Simulation summary

With PBEsol on r2SCAN geometries, we obtain for Cr migration by the interstitial mechanism in Ti2AlN (space group P63/mmc) a magnetic moment of Cr (at the transition state) of 1.99 μB.